1. the reaction SiH2Br2* → SiHBr2* + H* on Si-terminated hexagonal MoSi2(10-11): harmonic transition-state theory on optB88-vdW//rev-vdW-DF2 (remark: the same calculation in rev-vdW-DF2 missed its lab check on barriers; the surface itself rearranges; the saddle is mainly another motion than the bond's breaking; further bonds break past the saddle) log10 of the reverse rate constant in s⁻¹ at 300 °C, per site at unit coverages 4.0
2. the reaction CH2C* → CH2* + C* on Ni/Si-terminated NiSi(111): harmonic transition-state theory on r2SCAN+rVV10//rev-vdW-DF2 (remark: the same calculation in rev-vdW-DF2 missed its lab check on barriers; the surface itself rearranges; the saddle has no imaginary mode on a rigid slab) log10 of the reverse rate constant in s⁻¹ at 300 °C, per site at unit coverages -4.6
3. Sc(C5H5)2Cl* + Al(CH$_3$)$_3$* → Sc(C5H5)2* + Al(CH$_3$)$_3$Cl* on Al$_3$Sc(111) (Al/Sc-terminated): harmonic transition-state theory on rev-vdW-DF2 (remark: this method missed its lab check on barriers; an adsorbate has partly split; a lower path, on which other bonds change too, may exist; only an estimate, as no saddle converged) log10 of the reverse rate constant in s⁻¹ at 300 °C, per site at unit coverages 10.0
4. the reaction HF* + O* → OH* + F* on Si-terminated tetragonal WSi2(112): harmonic transition-state theory on RPBE//rev-vdW-DF2 (remark: the saddle is mainly another motion than the bond's breaking) log10 of the reverse rate constant in s⁻¹ at 300 °C, per site at unit coverages -4.2
5. Al(CH$_3$)$_2$* + MoF$_6$* → Al(CH$_3$)$_2$F* + MoF$_5$* on Mo(111): harmonic transition-state theory on rev-vdW-DF2 (remark: this method missed its lab check on barriers) log10 of the reverse rate constant in s⁻¹ at 300 °C, per site at unit coverages -9.7
6. the reaction N2* → 2 N* on Rh(111) precovered with 9.9 O per nm², 1.01 nm² cell: harmonic transition-state theory on optB88-vdW//rev-vdW-DF2 (remark: the same calculation in rev-vdW-DF2 missed its lab check on clean surfaces' barriers; the layer rearranges into a higher form than its reference, and a lower one may exist; the barrier may be too high, as the path starts above the reactants' lowest state; the search may have missed a lower arrangement of the layer) log10 of the reverse rate constant in s⁻¹ at 300 °C, per site at unit coverages 1.4
7. MoO$_2$(NH)Br$_2$* dissociation to MoO$_2$(NH)Br* and Br* on the Mo/N termination of β-Mo$_2$N(001): harmonic transition-state theory on r2SCAN+rVV10//rev-vdW-DF2 (remark: the same calculation in rev-vdW-DF2 missed its lab check on barriers; the program warned about an electronic state) log10 of the reverse rate constant in s⁻¹ at 300 °C, per site at unit coverages -0.2
8. Al(acac)(CH3)2* → Al(CH3)2* + acac* on the Al/Ir-terminated IrAl(110) surface, acac: acetylacetonate: harmonic transition-state theory on r2SCAN+rVV10//rev-vdW-DF2 (remark: the same calculation in rev-vdW-DF2 missed its lab check on barriers; the saddle has no imaginary mode on a rigid slab; the barrier may be far too high, as the path may not begin at the reactant's lowest pose; DFT didn't follow the whole path) log10 of the reverse rate constant in s⁻¹ at 300 °C, per site at unit coverages 6.4, common logarithm of the reaction probability per molecule striking the surface from the gas at 300 °C -0.1
9. surface reaction P2* → 2 P* over the Si-terminated (10$\bar{1}$2) plane of TaSi$_2$: harmonic transition-state theory on rev-vdW-DF2 (remark: this method missed its lab check on barriers) log10 of the reverse rate constant in s⁻¹ at 300 °C, per site at unit coverages 6.7
10. bond scission in SiI$_2$N(CH$_3$)$_2$* giving N(CH$_3$)$_2$* and SiI$_2$* on C49-TiSi$_2$(021) terminated by Si atoms (lattice constants a < c < b): harmonic transition-state theory on rev-vdW-DF2 (remark: this method missed its lab check on barriers; an adsorbate has partly split; the saddle has no imaginary mode on a rigid slab; further bonds break past the saddle) log10 of the reverse rate constant in s⁻¹ at 300 °C, per site at unit coverages 7.3
11. the reaction AlI2* + CuI* → AlI3* + Cu* on Al-terminated θ-CuAl2(001): harmonic transition-state theory on RPBE//rev-vdW-DF2 (remark: the surface itself rearranges; the saddle is only one stage's, and another may be higher; DFT didn't follow the whole path) log10 of the reverse rate constant in s⁻¹ at 300 °C, per site at unit coverages 10.8
12. dissociation of adsorbed HCOOH into adsorbed CHOH and O on CO-precovered Ru(0001) (5.9 CO per nm²), lateral cell area: 1.02 nm²: harmonic transition-state theory on RPBE//rev-vdW-DF2 (remark: an adsorbed state may be short-lived) log10 of the reverse rate constant in s⁻¹ at 300 °C, per site at unit coverages 3.2
13. the reaction CH2OH* → CH2* + OH* on Sc/Si-terminated ScSi(010) (axes c < a < b): harmonic transition-state theory on r2SCAN+rVV10//rev-vdW-DF2 (remark: the same calculation in rev-vdW-DF2 missed its lab check on barriers; the program warned about an electronic state) log10 of the reverse rate constant in s⁻¹ at 300 °C, per site at unit coverages -4.2
14. reaction HCl* → Cl* + H* on Si-terminated ZrSi2(021) (axes c < a < b): harmonic transition-state theory on RPBE//rev-vdW-DF2 (remark: the saddle is mainly another motion than the bond's breaking) log10 of the reverse rate constant in s⁻¹ at 300 °C, per site at unit coverages -2.2, common logarithm of the reaction probability per molecule striking the surface from the gas at 300 °C -3.5
15. surface decomposition of CH$_3$O* to HCHO* + H* on the Si termination of NbSi$_2$(10$\bar{1}$2): harmonic transition-state theory on RPBE//rev-vdW-DF2 (remark: the surface itself rearranges) log10 of the reverse rate constant in s⁻¹ at 300 °C, per site at unit coverages 3.5
16. Ta(CH$_3$)$_3$Cl$_2$* + Al(CH$_3$)$_2$Cl* -> Ta(CH$_3$)$_3$Cl* + Al(CH$_3$)$_2$Cl$_2$* on Al-terminated Al$_3$Ta (110): harmonic transition-state theory on rev-vdW-DF2 (remark: this method missed its lab check on barriers; only an estimate, as no saddle converged; further bonds break past the saddle) log10 of the reverse rate constant in s⁻¹ at 300 °C, per site at unit coverages -7.6
17. N$_2$O* → NO* + N* on Ir(111): harmonic transition-state theory on RPBE//rev-vdW-DF2 log10 of the reverse rate constant in s⁻¹ at 300 °C, per site at unit coverages 0.4, common logarithm of the reaction probability per molecule striking the surface from the gas at 300 °C -8.3
18. surface decomposition of AlClI$_3$* to AlClI$_2$* + I* on the Al termination of Al$_3$Ti(110): harmonic transition-state theory on optB88-vdW//rev-vdW-DF2 (remark: the same calculation in rev-vdW-DF2 missed its lab check on barriers; further bonds break past the saddle) log10 of the reverse rate constant in s⁻¹ at 300 °C, per site at unit coverages 5.9
19. SiI$_3$OC(CH$_3$)(CHC(CH$_3$)(O))* → SiI$_2$OC(CH$_3$)(CHC(CH$_3$)(O))* + I* on Co/Si-terminated CoSi(100): harmonic transition-state theory on optB88-vdW//rev-vdW-DF2 (remark: the same calculation in rev-vdW-DF2 missed its lab check on barriers; an adsorbate has partly split) log10 of the reverse rate constant in s⁻¹ at 300 °C, per site at unit coverages -3.3
20. reaction Ru(chd)(CO)3* → Ru(cyclo[CH2CHCHCHCHCH])(CO)3* + H* on Al-terminated RuAl(100), chd: 1,3-cyclohexadiene: harmonic transition-state theory on rev-vdW-DF2 (remark: this method missed its lab check on barriers; the barrier may be too low, as DFT didn't follow the whole path) log10 of the reverse rate constant in s⁻¹ at 300 °C, per site at unit coverages 3.0, common logarithm of the reaction probability per molecule striking the surface from the gas at 300 °C -0.1
21. the reaction AlH2I* → AlH2* + I* on Al-terminated γ-TiAl(110): harmonic transition-state theory on optB88-vdW//rev-vdW-DF2 (remark: the same calculation in rev-vdW-DF2 missed its lab check on barriers) log10 of the reverse rate constant in s⁻¹ at 300 °C, per site at unit coverages 11.9, common logarithm of the reaction probability per molecule striking the surface from the gas at 300 °C 0.0
22. reaction Al(iPr-amd)I* → AlI* + iPr-amd* on Al/Co-terminated CoAl(110), iPr-amd: N,N'-diisopropylacetamidinate: harmonic transition-state theory on rev-vdW-DF2 (remark: this method missed its lab check on barriers; the program warned about an electronic state; the barrier may be far too high, as the path may not begin at the reactant's lowest pose) log10 of the reverse rate constant in s⁻¹ at 300 °C, per site at unit coverages 8.6
23. the reaction SiCl3CH3* → SiCl2CH3* + Cl* on Si-terminated TiSi(210) (axes b < c < a): harmonic transition-state theory on RPBE//rev-vdW-DF2 log10 of the reverse rate constant in s⁻¹ at 300 °C, per site at unit coverages -0.2, common logarithm of the reaction probability per molecule striking the surface from the gas at 300 °C -10.8